DFT results

Calculations on a V atom (in Cl2HOV; bonded to O and 2 Cl, and to 2 O of the surface) of the adsorbed product of the step O-VCl3* + H2O + H2O → O-VCl2(OH)* + HCl + H2O (earlier: VCl4 binds at O-H and loses Cl as HCl) on OH-terminated α-cristobalite SiO$_{2}$(101) bearing 4.9 single Si–OH groups per square nanometer (areal coverage of 0.61 per square nanometer) with r²SCAN on r²SCAN+rVV10 geometries (remark: the product may have lower forms) yield a Bader charge of V (ground state) of 2.02 e and a local spin moment of V (ground state) of 0.99 μB.